DFT results

Within r2SCAN, NaAgN2O6 [R-3] is found to have an electron effective mass m* of 2.09 m₀.
Within LDA, Zn2SeTe [P3m1] is found to have an electron effective mass m* of 0.09 m₀.
Within PBEsol, CaZnO2 [P-4m2] is found to have an electron effective mass m* of 0.26 m₀.
InAl3P2Sb2 [C2] was studied in LDA, where its electron effective mass m* equals 0.34 m₀.
Within BEEF-vdW, GaAl3P3Sb [Amm2] is found to have an electron effective mass m* of 0.34 m₀.
Mg2Ta2O7 [C2/m] was studied in HSEsol, where its electron effective mass m* equals 1.75 m₀.
In5AlSb6 [Pmm2] was studied in r2SCAN, where its electron effective mass m* equals 0.02 m₀.
Within MN15-L, Pb2Cd2S3Te [Cm] is found to have an electron effective mass m* of 0.29 m₀.
Within r2SCAN, CsNaH2I4 [I422] is found to have an electron effective mass m* of 0.37 m₀.
Within LDA+U, ZrSn2O6 [P-31m] is found to have an electron effective mass m* of 0.37 m₀.
Within PBEsol, Rb2LaBiS4 [P2/m] is found to have an electron effective mass m* of 0.40 m₀.
Within HSE06, Sc3Tl2InSe6 [C2/m] is found to have an electron effective mass m* of 0.82 m₀.
Within PBEsol, BeAuVO4 [I-4] (remark: doubtful) is found to have an electron effective mass m* of 1.05 m₀.
Sn2GeSiO8 [Cmmm] was studied in r2SCAN, where its electron effective mass m* equals 0.26 m₀.
Within TM, Na2LiSbS4 [P-42m] is found to have an electron effective mass m* of 0.73 m₀.
Ba2PbF6 [Immm] was studied in PBEsol, where its electron effective mass m* equals 0.95 m₀.
Au2MgSiO4 [C2/m] was studied in PBEsol (remark: doubtful: the gap is so narrow that the bands may be inverted), where its electron effective mass m* equals 0.28 m₀.
Within LDA, HfZrN2O [I4mm] (remark: doubtful) is found to have an electron effective mass m* of 0.31 m₀.
ZnSiGeO5 [C2/c] was studied in AK13, where its electron effective mass m* equals 0.42 m₀.
Within rMS-RPBEl, YAgO2 [P2/m] is found to have an electron effective mass m* of 0.39 m₀.
Within r2SCAN, AgInSnTe2Se2 [P1] is found to have an electron effective mass m* of 0.13 m₀.
Within HSE06, TiSi4C5 [Imm2] is found to have an electron effective mass m* of 0.37 m₀.
Within HSE06, In2GeS [I-42d] is found to have an electron effective mass m* of 0.05 m₀.
Within mBEEF, BaSrPb2O6 [Imm2] is found to have an electron effective mass m* of 0.49 m₀.
Ag2AuTlTiO4 [P-42m] was studied in HSE12, where its electron effective mass m* equals 0.67 m₀.
Within AM05, GaY4N5 [Imm2] is found to have an electron effective mass m* of 0.32 m₀.
ZnMg3SeTe2S [Pm] was studied in r2SCAN, where its electron effective mass m* equals 0.21 m₀.
Within PBEsol, CdZn3S3Se [R3m] is found to have an electron effective mass m* of 0.14 m₀.
Cs3SO4Br [P-43m] was studied in MN15-L, where its electron effective mass m* equals 0.59 m₀.
Within PBEsol, CaTlSbBr2F4 [C2] (remark: doubtful) is found to have an electron effective mass m* of 0.68 m₀.
Within HSE06, MgAu2SnSe3Te [Cm] is found to have an electron effective mass m* of 0.10 m₀.
SrCaNBr [P63mc] was studied in v2-sregTM, where its electron effective mass m* equals 0.74 m₀.